Calculated properties

## hydrogen-terminated 4H-SiC(000-1) with one C-H bond per top-layer C atom, etch step (*Si)3CH + NF2(g) → (*Si)3C• + NHF2(g) (NF2• taking H), in-plane cell area of 0.98 nm²
r2SCAN+rVV10 results
remark: on the hexagonally stacked one of this polytype's two terraces; charges from the smooth valence density
Bader effective charge of the reacting C atom at the reaction's saddle point: -2.23 e
Bader effective charge of the reacting H atom at the reaction's saddle point: 0.39 e
Bader effective charge of the reacting N atom at the reaction's saddle point: 0.28 e

## diamond(001)-2×1 with the rest of the surface covered by H, reaction H(g) + Cl* → HCl(g) (abstraction by a radical) at a surface C atom, H bonded to a neighbouring C, A = 1.01 nm² per cell
r2SCAN+rVV10 results
Bader partial charge of the reacting carbon atom at the transition state: 0.04 e
Bader partial charge of the reacting chlorine atom at the transition state: -0.32 e
Bader partial charge of the reacting hydrogen atom at the transition state: 0.02 e